{"compound": "ZrRh3Ge2", "space_group": "P63/mmc, No. 194", "system": "neutral O_i defect, 36-atom simulation cell, with respect to the elemental phases", "method": "mBEEF", "remark": "doubtful: it includes the strain energy of another functional's geometry", "energy of formation [eV]": -1.5}
{"compound": "Sc4ZnS2", "space_group": "Cmcm, No. 63", "system": "neutral V_Zn defect, 28-atom simulation cell, with respect to the elemental phases", "method": "PET-OMat-S (machine-learned potential)", "energy of formation [eV]": 1.6}
{"compound": "CaPtCuGa2", "space_group": "I-4m2, No. 119", "system": "neutral Ga_Cu defect, 25-atom simulation cell, with respect to the elemental phases", "method": "DFT-r2SCAN", "energy of formation [eV]": -0.3}
{"compound": "Y4PtAl3", "space_group": "Pmm2, No. 25", "system": "neutral V_Al defect (site 1 of 3), 32-atom simulation cell, with respect to the elemental phases", "method": "DFT-HSE06", "remark": "doubtful: it includes the strain energy of another functional's geometry", "energy of formation [eV]": 1.4}
{"compound": "SrMg2ScAu4", "space_group": "R-3m, No. 166", "system": "neutral V_Sr defect, 32-atom simulation cell, with respect to the elemental phases", "method": "DFT-r2SCAN", "energy of formation [eV]": 3.4}
{"compound": "Hf2TaMoSi2", "space_group": "Pmc21", "system": "neutral Ta interstitial, 24-atom cell, from the pure elements", "method": "r2SCAN+SOC", "energy of formation [eV]": 7.1}
{"compound": "Y8NSe3S3", "space_group": "R-3m, No. 166", "system": "neutral V_Y defect (5-fold site), 30-atom simulation cell, with respect to the elemental phases", "method": "DFT-r2SCAN", "energy of formation [eV]": 1.6}
{"compound": "TlSbO3", "space_group": "R-3", "system": "neutral O vacancy, 30-atom cell, from the pure elements", "method": "DFT-PBEsol", "energy of formation [eV]": 3.5}
{"compound": "CaMgPO4F", "space_group": "C2/c", "system": "neutral Mg vacancy, 48-atom cell, from the pure elements", "method": "PET-OMat-S+D3(BJ) (machine-learned potential)", "energy of formation [eV]": 9.7}
{"compound": "In2Al5P4Sb3", "space_group": "Cm, No. 8", "system": "neutral P_Sb defect (next to 3 Al and 1 In), 70-atom simulation cell, with respect to the elemental phases", "method": "DFT-PBEsol", "energy of formation [eV]": -0.8}
{"compound": "OsTlCl6", "space_group": "R-3m, No. 166", "system": "neutral Cl_Os defect, 32-atom simulation cell, with respect to the elemental phases", "method": "PET-OMat-S (machine-learned potential)", "remark": "doubtful: it relaxed to a cell whose proportions differ from the given one's by over 8%", "energy of formation [eV]": 5.5}
{"compound": "Ca5Al4", "space_group": "C2/m, No. 12", "system": "neutral V_Al defect (next to 1 Al), supercell of 36 atoms, under aluminum-rich conditions", "method": "MACE-MPA-0 (machine-learned potential)", "energy of formation [eV]": 0.8}
{"compound": "Ba2MgAl3Ge4", "space_group": "P-4m2, No. 115", "system": "neutral V_Ge defect (site 2 of 3), 30-atom simulation cell, with respect to the elemental phases", "method": "PET-OMAD-S (machine-learned potential)", "energy of formation [eV]": 1.2}
{"compound": "Mg12InSn3", "space_group": "P4/mmm, No. 123", "system": "neutral V_Mg defect (site 5 of 5), 32-atom simulation cell, with respect to the elemental phases", "method": "rMS-RPBEl", "remark": "doubtful: it includes the strain energy of another functional's geometry", "energy of formation [eV]": 0.6}
{"compound": "Y8CoIn3", "space_group": "P63mc, No. 186", "system": "neutral V_Y defect (site 4 of 4), 24-atom simulation cell, with respect to the elemental phases", "method": "DFT-r2SCAN", "energy of formation [eV]": 2.3}
{"compound": "In3N2P", "space_group": "P3m1, No. 156", "system": "neutral V_In defect (site 6 of 6), 36-atom simulation cell, with respect to the elemental phases", "method": "DFT-HSE06", "remark": "doubtful: it includes the strain energy of another functional's geometry", "energy of formation [eV]": 5.6}
{"compound": "Sc8SnSb5", "space_group": "I-4, No. 82", "system": "neutral Ar_i defect, 28-atom simulation cell, with respect to the elemental phases", "method": "DFT-PBEsol", "energy of formation [eV]": 5.5}
{"compound": "Pd2CuSn", "space_group": "Pmmm, No. 47", "system": "neutral H_i defect, 32-atom simulation cell, with respect to the elemental phases", "method": "r2SCAN+rVV10", "energy of formation [eV]": 0.0}
{"compound": "ZrTaV2Ge2", "space_group": "P4mm, No. 99", "system": "neutral Zr_i defect, 24-atom simulation cell, with respect to the elemental phases", "method": "DFT-PBEsol", "energy of formation [eV]": 7.8}
{"compound": "WSnS4", "space_group": "P-3m1", "system": "neutral S-on-W antisite, 48-atom cell, from the pure elements", "method": "r2SCAN+D3(BJ)", "energy of formation [eV]": 5.7}
{"compound": "PtAgCu3", "space_group": "I4mm", "system": "neutral H interstitial, 25-atom cell, from the pure elements", "method": "AM05", "remark": "doubtful: it includes the strain energy of another functional's geometry", "energy of formation [eV]": 0.0}
{"compound": "Mg14NbGa", "space_group": "P-6m2", "system": "neutral Mg vacancy (next to 12 Mg), 32-atom cell, from the pure elements", "method": "DFT-HSE06", "remark": "doubtful: it includes the strain energy of another functional's geometry", "energy of formation [eV]": 0.5}
{"compound": "ordered SrAg2Sb0.5As1.5", "space_group": "P-4m2, No. 115", "system": "neutral V_Sr defect, 30-atom simulation cell, with respect to the elemental phases", "method": "DFT-r2SCAN", "energy of formation [eV]": 3.9}
{"compound": "Ti2CGe", "space_group": "R-3m, No. 166", "system": "neutral V_C defect, 28-atom simulation cell, with respect to the elemental phases", "method": "DFT-r2SCAN", "energy of formation [eV]": 3.1}
{"compound": "Cu3ZnAl2", "space_group": "Imma, No. 74", "system": "neutral V_Cu defect (14-fold site), 24-atom simulation cell, with respect to the elemental phases", "method": "SOGGA", "remark": "doubtful: it includes the strain energy of another functional's geometry", "energy of formation [eV]": 0.4}
{"compound": "Ti2CoCuAl4", "space_group": "R-3m, No. 166", "system": "neutral Cu_Ti defect, 32-atom simulation cell, with respect to the elemental phases", "method": "DFT-r2SCAN", "energy of formation [eV]": -1.6}
{"compound": "PtPd3Al3Ge", "space_group": "R3", "system": "neutral O interstitial, 32-atom cell, from the pure elements", "method": "DFT-r2SCAN", "energy of formation [eV]": -1.0}
{"compound": "CaLa3Pt2", "space_group": "Pmc21", "system": "neutral La vacancy (site 1 of 3), 24-atom cell, from the pure elements", "method": "DFT-r2SCAN", "energy of formation [eV]": 1.5}
{"compound": "HfPd14Ag", "space_group": "P4/mmm, No. 123", "system": "neutral Hf_Pd defect (site 2 of 5), 32-atom simulation cell, with respect to the elemental phases", "method": "DFT-PBEsol", "energy of formation [eV]": -3.3}
{"compound": "ScAl2N3", "space_group": "Cm, No. 8", "system": "neutral V_N defect (site 1 of 6), 36-atom simulation cell, with respect to the elemental phases", "method": "DFT-PBEsol", "energy of formation [eV]": 4.3}
{"compound": "Sc2Ni3Sn2", "space_group": "R3m, No. 160", "system": "neutral V_Ni defect (8-fold site), 28-atom simulation cell, with respect to the elemental phases", "method": "DFT-PBEsol", "remark": "doubtful: a label or description may not fit the structure that was computed", "energy of formation [eV]": 1.0}
{"compound": "HfSn2S3Se3", "system": "neutral Sn_Se defect (next to 2 Hf and 1 Sn) in a sheet, 27-atom simulation cell, with respect to the elemental phases", "method": "TM", "remark": "doubtful: it includes the strain energy of another functional's geometry", "energy of formation [eV]": 2.0}